Computed values

## monoclinic YGa2AlN4 (#10)
PET-OMAD-S (machine-learned potential) results
compression modulus: 187 GPa

## orthorhombic ScAgSe2 (#19)
PET-OMat-S+D3(BJ) (machine-learned potential) results
enthalpy of formation: -1.10 eV atom⁻¹

## monoclinic HfZrTi2O8 (#12)
HSE06 results
calculated energy gap: 3.59 eV

## trigonal ZnSiAs2 (#156)
PET-OMAD-S (machine-learned potential) results
enthalpy of formation: -0.07 eV atom⁻¹
expt.: ZnSiAs2 (I-42d): formation enthalpy = -92.9 kJ/mol